Calculated properties

Formula, Space group, Theory, Result
YRh3Si2, Cccm, r2SCAN+rVV10, current spin polarization P (majority minus minority) 0.0 %; Fermi velocity (RMS average) 5.11 10⁵ m/s; minimum directional plasma frequency 2.22 eV; ρλ 29.6 10⁻¹⁶ Ω m²; minimum ρλ over the transport axes 18.1 10⁻¹⁶ Ω m²; ρλ along the worst axis 45.8 10⁻¹⁶ Ω m²
NaLaW2O6, "Fm-3m, #225", DFT-r2SCAN, current spin polarization P (majority minus minority) 0.0 %; minimum directional plasma frequency 5.07 eV; plasma frequency maximized over polarization directions 5.07 eV; ρλ 12.0 10⁻¹⁶ Ω m²; minimum ρλ over the transport axes 12.0 10⁻¹⁶ Ω m²; ρλ along the worst axis 12.0 10⁻¹⁶ Ω m²
TiMo2B4, "Immm, #71", DFT-r2SCAN, current spin polarization P (majority minus minority) 0.0 %; minimum directional plasma frequency 5.72 eV; plasma frequency maximized over polarization directions 5.92 eV; mean ρλ 9.1 10⁻¹⁶ Ω m²; minimum ρλ over the transport axes 8.8 10⁻¹⁶ Ω m²; ρλ along the worst axis 9.9 10⁻¹⁶ Ω m²
La2Rh2I, "P63/mmc, #194", r2SCAN+rVV10, current spin polarization P (majority minus minority) 0.0 %; Fermi velocity (RMS average) 2.63 10⁵ m/s; minimum directional plasma frequency 1.03 eV; ρλ 32.1 10⁻¹⁶ Ω m²; minimum ρλ over the transport axes 23.5 10⁻¹⁶ Ω m²; ρλ along the worst axis 120.5 10⁻¹⁶ Ω m²
K4AgPbBi2, "Pma2, #28", r2SCAN+rVV10, current spin polarization P (majority minus minority) 0.0 %; Fermi velocity (RMS average) 6.39 10⁵ m/s; minimum directional plasma frequency 0.22 eV; ρλ 103.2 10⁻¹⁶ Ω m²; minimum ρλ over the transport axes 46.5 10⁻¹⁶ Ω m²; maximum Drude plasma frequency 3.28 eV
KCu2S2, P-3m1, DFT-r2SCAN, current spin polarization P (majority minus minority) 0.0 %
PrRh2IrB2, "P6222, #180", r2SCAN+rVV10, current spin polarization P (majority minus minority) 0.0 %; Fermi velocity (RMS average) 5.03 10⁵ m/s; minimum directional plasma frequency 2.91 eV; ρλ 12.3 10⁻¹⁶ Ω m²; minimum ρλ over the transport axes 5.9 10⁻¹⁶ Ω m²; ρλ along the worst axis 27.7 10⁻¹⁶ Ω m²
YPtGe2, "Immm, #71", DFT-r2SCAN, current spin polarization P (majority minus minority) 0.0 %; minimum directional plasma frequency 2.42 eV; plasma frequency maximized over polarization directions 4.15 eV; ρλ 25.7 10⁻¹⁶ Ω m²; minimum ρλ over the transport axes 18.5 10⁻¹⁶ Ω m²; ρλ along the worst axis 44.5 10⁻¹⁶ Ω m²
Ta2BCl2, "P-3m1, #164", r2SCAN+rVV10, current spin polarization P (majority minus minority) 0.0 %; Fermi velocity (RMS average) 8.39 10⁵ m/s; minimum directional plasma frequency 0.49 eV; ρλ 22.8 10⁻¹⁶ Ω m²; minimum ρλ over the transport axes 15.3 10⁻¹⁶ Ω m²; plasma frequency maximized over polarization directions 5.20 eV
BiPd2Te3, "P3m1, #156", r2SCAN+rVV10, current spin polarization P (majority minus minority) 0.0 %; Fermi velocity (RMS average) 7.64 10⁵ m/s; minimum directional plasma frequency 4.09 eV; ρλ 17.5 10⁻¹⁶ Ω m²; minimum ρλ over the transport axes 15.7 10⁻¹⁶ Ω m²; ρλ along the worst axis 22.7 10⁻¹⁶ Ω m²
Sc2Ir, "Pnma, #62", DFT-r2SCAN, current spin polarization P (majority minus minority) 0.0 %; minimum directional plasma frequency 2.16 eV; plasma frequency maximized over polarization directions 2.55 eV; ρλ 17.7 10⁻¹⁶ Ω m²; minimum ρλ over the transport axes 15.6 10⁻¹⁶ Ω m²; ρλ along the worst axis 19.9 10⁻¹⁶ Ω m²
Ir2FeAl, P4/mmm, DFT-r2SCAN, current spin polarization P (majority minus minority) 0.0 %; minimum directional plasma frequency 0.69 eV; plasma frequency maximized over polarization directions 2.63 eV; ρλ 34.4 10⁻¹⁶ Ω m²; minimum ρλ over the transport axes 24.6 10⁻¹⁶ Ω m²; ρλ along the worst axis 164.8 10⁻¹⁶ Ω m²
Ca3Zn2Ga2, "C2/m, #12", r2SCAN+rVV10, current spin polarization P (majority minus minority) 0.0 %; Fermi velocity (RMS average) 4.01 10⁵ m/s; minimum directional plasma frequency 1.74 eV; ρλ 29.4 10⁻¹⁶ Ω m²; minimum ρλ over the transport axes 20.9 10⁻¹⁶ Ω m²; ρλ along the worst axis 66.3 10⁻¹⁶ Ω m²
Hf2In5C, "R-3m, #166", r2SCAN+rVV10, current spin polarization P (majority minus minority) 0.0 %; Fermi velocity (RMS average) 8.06 10⁵ m/s; minimum directional plasma frequency 2.59 eV; ρλ 16.3 10⁻¹⁶ Ω m²; minimum ρλ over the transport axes 12.0 10⁻¹⁶ Ω m²; ρλ along the worst axis 58.0 10⁻¹⁶ Ω m²
NaCu4As2, "R-3m, #166", r2SCAN+rVV10, current spin polarization P (majority minus minority) 0.0 %; Fermi velocity (RMS average) 6.24 10⁵ m/s; minimum directional plasma frequency 0.77 eV; ρλ 18.9 10⁻¹⁶ Ω m²; minimum ρλ over the transport axes 12.8 10⁻¹⁶ Ω m²; ρλ along the worst axis 397.7 10⁻¹⁶ Ω m²
Ti7Rh9, "C2/m, #12", DFT-r2SCAN, current spin polarization P (majority minus minority) 0.0 %; minimum directional plasma frequency 2.29 eV; plasma frequency maximized over polarization directions 2.48 eV; ρλ 22.1 10⁻¹⁶ Ω m²; minimum ρλ over the transport axes 21.1 10⁻¹⁶ Ω m²; ρλ along the worst axis 23.6 10⁻¹⁶ Ω m²